crystal; space group; case; theory; remark; result
rhombohedral sodium dysprosium oxide (NaDyO2); R-3m, No. 166; (10-14) slab, against: CdTe; band alignment (HSE06, as a correction to r2SCAN+rVV10); "about 2.2 eV more on a face of like energy; 4f levels left out"; barrier for electrons from CdTe by HSE06 at the most stable face 4.49 eV
tetragonal magnesium manganese oxide (Mg4MnO5); I4/m, No. 87; (310) slab, against: CdTe; band alignment (HSE06, as a correction to r2SCAN+rVV10); -; "barrier for electrons from CdTe by HSE06 at the most stable face 4.19 eV; barrier for holes from CdTe by HSE06 at the most stable face -1.66 eV; limiting barrier from CdTe by HSE06 -1.66 eV"
SrSnF6; P-31c; (11-20) surface, against: CdTe; band alignment (HSE06, as a correction to r2SCAN+rVV10); about 0.5 eV more on a face of like energy; "barrier for electrons from CdTe by HSE06 at the most stable face 0.21 eV; limiting barrier from CdTe by HSE06 0.21 eV"
rhombohedral lithium dysprosium oxide (LiDyO2); R-3m, No. 166; (10-14) slab, against: CdTe; band alignment (HSE06, as a correction to r2SCAN+rVV10); "the crystal distorts in a learned potential; 4f levels left out"; "barrier for electrons from CdTe by HSE06 at the most stable face 4.39 eV; barrier for holes from CdTe by HSE06 at the most stable face -0.06 eV; limiting barrier from CdTe by HSE06 -0.06 eV"
rhombohedral zinc orthotitanate(21-31) surface; R-3, No. 148; against: CdTe; band alignment (HSE06, as a correction to r2SCAN+rVV10); -; "barrier for electrons from CdTe by HSE06 at the most stable face 1.04 eV; barrier for holes from CdTe by HSE06 at the most stable face 2.51 eV; limiting barrier from CdTe by HSE06 1.04 eV"